LDA run on RP-phase Sr3Ti2O7 with 2 Pb_Sr per 2 f.u., lowest arrangement found, stress-free, space group P-1, the ideal Ruddlesden-Popper cell's axes a ≤ b (remark: the same calculation in PBEsol on the r2SCAN+rVV10 structure missed its lab check) finished: ion-clamped dielectric constant in the a direction = 6.50, ε_∞ (E ∥ b) = 6.36, optical-frequency dielectric constant for E ∥ c = 6.17
PBE0-D3(BJ)/SMD//B3LYP-D4 run on H3PO4-aided reaction of SiF3-NH2 (SiN cluster model) with liquid water to break the Si-N bond, 3 extra explicit H2O, [etchant] = 1 M, associative pathway (remark: this method missed its lab check; in ωB97M-V/SMD it lies below a neighboring minimum, so is no barrier from that side) finished: G(TS2, 2 H transfers) − G(separated reactants) at 25 °C = 14.6 kJ mol⁻¹
r²SCAN-D4/SMD//B3LYP-D4 run on aqueous-phase scission of the germanium–silicon bond in GeH2(OH)-SiH3 (a molecular model for SiGe) by the F⁻ ion, 3 extra explicit H2O, [etchant] = 1 M, associative pathway (remark: this method missed its lab check; ωB97M-V's barriers for Ge and SiGe are far above those from measured etch rates) finished: activation free energy at 25 °C (largest rise from the reactants or any earlier minimum) = 133.5 kJ mol⁻¹, log10 of the Eyring rate constant per bond (s⁻¹) at 25 °C and 1 M etchant = -10.6
ωB97M-V//ωB97X-D3(BJ) run on gas-phase dissociation SiH3(OPh) → SiH3 + OPh (remark: not checked against measurements) finished: bond dissociation energy at 0 K = 3.95 eV
r²SCAN run on BN (boron nitride) (F-43m), [100] tensile deformation with full transverse and shear relaxation (remark: this method missed its lab check; in r2SCAN an instability sets in before the peak) finished: tensile σ_ideal (first true-stress peak) = 189.8 GPa, ratio of theoretical strength to Young's modulus (σ_th/E) = 0.249
HSE06 at r²SCAN's lattice run on α-quartz silica (P3221), boron–carbon defect pair (B_{Si}–C_{O}), defect charge +1, C1 point symmetry finished: average distance between the defect B atom and 2 neighboring O atoms = 1.332 angstrom, C–O bond length at the defect = 1.267 angstrom
ωB97M(2)//PBE0-D3(BJ) run on gas-phase reaction Ga(allyl)Me2 → GaMe2 + allyl (remark: not checked against measurements) finished: BDE at 298 K = 257.8 kJ mol⁻¹
rev-vdW-DF2 run on Mo_W+V_Se defect complex in free-standing 2H-WSe2 single layer finished: thermodynamically stable charge state with the Fermi level at mid-gap = 0.00 e
HSE06 ΔSCF on r²SCAN geometries run on amorphous oxide of Ga and Zn in the atomic ratio 1:5, Zn atom (with a share of the trapped electrons; neighbours O at 1.92, 2.01 and 2.16 Å; nearest metal Ga at 2.39 Å; 2.51 Å from the defect) at interstitial H (charge -1; as a hydroxyl; nearest metals Ga at 2.4 Å, Zn at 2.5 Å, Zn at 2.5 Å, Zn at 2.6 Å and Zn at 3.0 Å) (remark: not checked against measurements; a learned potential made the glass; it may ionize in a larger cell; metals trap two of the electrons, and in HSE06 such forms are almost never as stable as charge +1; includes a lasting rearrangement of the glass; without the cell's charged background, about 0.2 eV higher per unit of positive charge) finished: Zn 2p chemical shift in binding energy, referenced to the average of all Zn sites in the defect-free film = -0.35 eV
r²SCAN run on beta-silicon nitride, substitutional iridium on the silicon site, N↑ − N↓ equivalent to 0 μB at q = -3 and 1 μB at q = -4 (remark: an unsure charge correction; such values missed their lab check) finished: lattice relaxation energy in charge state -3, starting from the relaxed structure of charge state -4 = 1.01 eV, Huang–Rhys factor for lattice relaxation after the charge-state change -4 → -3, evaluated in charge state -3 = 34, ħω_eff, charge state q = -3, along the -3/-4 configuration coordinate = 25 meV, lattice relaxation energy in charge state -4, starting from the relaxed structure of charge state -3 = 1.13 eV, Huang–Rhys factor for lattice relaxation after the charge-state change -3 → -4, evaluated in charge state -4 = 34, ħω_eff, charge state q = -4, along the -3/-4 configuration coordinate = 28 meV
r²SCAN-D4//ωB97X-D3(BJ) run on gas-phase reaction between ZrCl4 and CH3 yielding ZrCl3 and CH3Cl by abstraction (remark: the same calculation in ωB97M-V missed its lab check on activation energies; the saddle lies below the separated products) finished: enthalpy of activation at 298 K (doublet pathway, from separated reactants) = 81.9 kJ mol⁻¹
optB88-vdW//r²SCAN+rVV10 run on clean W(110), HfCl4 adsorbed on a full inhibitor layer of dichlorodimethylsilane (bound by SiMe2Cl2 → SiC2H6* + 2 Cl*; 2.0 per nm²), less one molecule per cell,, A = 1.48 nm² per cell (remark: not checked against measurements; the inhibitors move aside, over an unknown barrier) finished: molecular E_ads, negative for exothermic adsorption = -2.69 eV
rev-vdW-DF2 run on solid C4H9F3Ge (SMILES [CH3][Ge]([CH3])([CH3])[C](F)(F)F), hypothetical molecular crystal isostructural with its silicon counterpart, space group P21/m, 2 formula units per primitive cell (remark: this method missed its lab check on differences between like compounds; probably too high, as the crystal has no thermal expansion or disorder) finished: molar entropy of sublimation at T = 298 K and p = 1 bar = 169 J/(mol K)
r²SCAN+rVV10 run on polar Pca2₁ ZrO2 containing Ca on 3.12% of cation sites together with compensating O-site vacancies on 1.56% of O sites, (111) film, 0% biaxial strain, Zr31CaO63 SQS cell, homogeneous polarization switching via Pbcm with O crossing the cation planes finished: volume per cation site (TS) = 33.47 Å^3, theoretical band-gap energy (at the transition state) = 3.75 eV
HSE run on non-crystalline Al2O3 on (001)-oriented In2O3 in the bixbyite structure, Al atom (bonded to 6 O at 1.78 to 2.26 Å; 5.7 Å into the amorphous Al2O3 from the interface) in a stack (remark: one small model of the interface) finished: ground-state Al partial charge from intrinsic atomic orbitals = 1.26 e
r²SCAN run on Ru at the Σ5 (310)[001] symmetric tilt grain boundary in fcc Rh, substituting for Rh, 4.38 solute atoms per nm² finished: shortest Ru-Rh contact = 2.62 angstrom, net Bader charge of the Ru solute atom = 0.27 e, expansion normal to the boundary relative to the clean boundary = 0.00 angstrom